G0W0 with the Bethe-Salpeter equation (from r²SCAN) gives monoclinic Ba2CaP2 (space group P21/c) a calculated optical gap by G0W0 and the Bethe-Salpeter equation of 2.24 eV, an energy of the lowest direct exciton by G0W0 and the Bethe-Salpeter equation of 2.24 eV and a calculated binding energy of the exciton that the optical gap counts of 0.23 eV.
G0W0 with the Bethe-Salpeter equation (from r²SCAN) predicts that Mg2InSbO6 (space group R3) (remark: estimated for the indirect exciton, with the direct one at 4.56 eV) has a calculated optical gap by G0W0 and the Bethe-Salpeter equation of 4.45 eV.
G0W0 with the Bethe-Salpeter equation (from r²SCAN) gives monoclinic ordered In0.5Ga0.5AlO3 (space group C2/c) a calculated optical gap by G0W0 and the Bethe-Salpeter equation of 4.18 eV, an energy of the lowest direct exciton by G0W0 and the Bethe-Salpeter equation of 4.18 eV and a calculated binding energy of the exciton that the optical gap counts of 0.36 eV.
G0W0 with the Bethe-Salpeter equation (from r²SCAN) predicts that orthorhombic LaInO3 (space group Pnma) has a calculated optical gap by G0W0 and the Bethe-Salpeter equation of 4.44 eV, an energy of the lowest direct exciton by G0W0 and the Bethe-Salpeter equation of 4.44 eV and a calculated binding energy of the exciton that the optical gap counts of 0.26 eV.